Calculated properties

We ran PBEsol on ordered W1.5Mo1.5AlC2 in P3m1 and found that its incompressibility is 242 GPa.
We ran OFR2 on Na2RaSiS4 in I-42m and found that its theoretical E_gap is 3.13 eV.
When Al3NP2 in Imm2 is calculated with PBEsol+D3(BJ) (remark: without LO-TO splitting), the highest phonon wavenumber at q = 0 (without LO–TO splitting) is 669 cm-1.
When La3Tl3S3TeSe2 in Cm (sheared by +5.4% between the [100] and [010] axes) is calculated with vdW-DF-cx, the theoretical E_gap is 1.71 eV.
When Be2PdO4 in Cmmm is calculated with SevenNet-l3i5 (machine-learned potential) (remark: without LO-TO splitting), the highest phonon wavenumber at q = 0 (without LO–TO splitting) is 667 cm-1.
When Ca3S2BrCl in Cm is calculated with PBEsol, the average volume per atom is 26.6 Å^3/atom.
We ran r2SCAN on Ba2TcH7 in Cm (remark: doubtful) and found that its me* is 1.24 m_e.
We ran r²SCAN+D4 on ordered SiSe1.5S0.5 in P21 and found that its average volume per atom is 25.8 Å^3/atom.
We ran PBEsol on TiAl5 in C2/m and found that its average volume per atom is 16.0 Å^3/atom.
When Cs2ZnF4 in I4/mmm is calculated with PBEsol (remark: doubtful), the hole effective mass (harmonic mean over directions) is 4.573 m_e.
We ran r2SCAN on NaSrAlH6 in F-43m and found that its softest optical mode frequency at q = 0 (negative if unstable) is 68.09 cm-1, its mean high-frequency relative permittivity is 3.567, its isotropically averaged refractive index n(λ → ∞) is 1.889 and its signed birefringence (nε − nω) is 0.000.
We ran mBEEF on KNi2Se2 in I4/mmm (at 12 GPa) and found that its electronic density of states near the Fermi level (within about 0.2 eV) is 0.871 states/eV per atom.
We ran HSE06 on WPd2In in P4/mmm and found that its electronic density of states near the Fermi level (within about 0.2 eV) is 0.517 states/eV per atom, its VRH shear modulus G is 74.66 GPa, its E_Hill is 197.7 GPa, its elastic stiffness coefficient c11 is 326.6 GPa, its elastic stiffness coefficient c12 is 100.7 GPa and its elastic stiffness coefficient c13 is 146.2 GPa.
We ran MACE-MPA-0+D3(BJ) (machine-learned potential) on K2Na2TiTe4 in C222 (+1% biaxial strain in the (100) plane) and found that its strain energy per atom is 0.531 meV per atom and its mean biaxial stress (tension positive) is 0.223 GPa.
When SrTl2P2 in C2/m is calculated with PBEsol (remark: doubtful: it relaxed to a cell whose proportions differ from the given one's by over 8%), the electronic density of states near the Fermi level (within about 0.4 eV) is 0.078 states/eV per atom and the largest normal-mode wavenumber at the simulation cell's Brillouin-zone center is 273.6 cm-1.
We ran PBEsol on half-Heusler TaIrGe (ε_biax = -2% in the (110) plane) and found that its static εr is 25.3.
When Zn3PdAg in C2/c is calculated with r²SCAN+rVV10, the average volume per atom is 14.5 Å^3/atom.
We ran HSE06 on PbMgZn2Se2Te2 in Cm and found that its heat of formation is -0.72 eV/atom.
When GaAlS3 in Cc (ε = +1.5% along [001], all other strain components zero) is calculated with PBEsol (remark: without LO-TO splitting), the highest phonon wavenumber at q = 0 (without LO–TO splitting) is 490 cm-1.
When Ba2SrTl3S3Cl3 in Cm is calculated with r²SCAN+rVV10, the average volume per atom is 32.2 Å^3/atom.
Experiment gives unstrained CdS (P63mc) an electronic permittivity of 5.2. Experiment gives unstrained CdS (greenockite, P63mc) a refractive index of 2.5. We ran PBEsol on wurtzite CdS in P63mc (+2% uniaxial strain along [0001]) (remark: doubtful) and found that its mean high-frequency relative permittivity is 6.299 and its isotropically averaged refractive index n(λ → ∞) is 2.510.
When Cs2KRbPt2C4 in Cm (-2% biaxial strain in the (010) plane) is calculated with PBEsol, the average volume per atom is 25.9 Å^3/atom.
Experiment gives MgPtSi (phase not stated) a band gap of 0 eV (a metal, no gap). When MgPtSi in F-43m is calculated with GW (G₀W₀@PBE), the theoretical E_gap is 0.00 eV.
We ran PBEsol on Zn6Se2TeS3 in P1 and found that its average volume per atom is 21.5 Å^3/atom.
When La2PbSnO6 in R-3 is calculated with PBEsol, the incompressibility is 93 GPa.
We ran r2SCAN on AgBS2 in C2/m and found that its calculated density is 4.213 g/cc, its mean distance to the closest neighbouring atom is 2.015 Å, its lattice parameter along the a axis is 10.37 Å, its b-axis lattice constant is 7.481 Å, its c lattice constant is 3.858 Å and its angle between the a and c axes of the conventional cell is 105.6 deg.
We ran evGW0@r²SCAN on Na2AgSb in Cmcm and found that its theoretical E_gap is 0.96 eV.
When MnAu5 in P-62m (at 6 GPa) is calculated with r2SCAN, the average volume per atom is 16.6 Å^3/atom.
We ran PBEsol on In2Al2N3As in Cm (fixed In2Al2N3P cell) and found that its softest optical mode frequency at q = 0 (negative if unstable) is 75.34 cm-1.
We ran HSE06 on CaCuPtSi2 in I-4m2 (ε_biax = +1.2% in the (001) plane) and found that its softest optical mode frequency at q = 0 (negative if unstable) is 82.54 cm-1.
When AgGeSeS2 in C2/m is calculated with rVV10 (remark: without LO-TO splitting), the highest phonon wavenumber at q = 0 (without LO–TO splitting) is 369 cm-1.
When SrCo2As2 in I4/mmm is calculated with HSE06 (remark: doubtful: it relaxed to a cell whose proportions differ from the given one's by over 8%), the average volume per atom is 17.5 Å^3/atom.